Calculated properties

## near-interface regular Ga–O bond, a-Al2O3 on a-In3GaZn2O8, 0.4 Å into the amorphous Al2O3 from interface 1, total charge 0, reaction: Ga-O + H2O → Ga-OH + H-O
DFT-r2SCAN results
remark: one path at one site in one model; may include a change elsewhere in the stack; the products have a lower arrangement; not checked against measurements
energy change from the isolated neutral site and gaseous H2O to the final state: 0.64 eV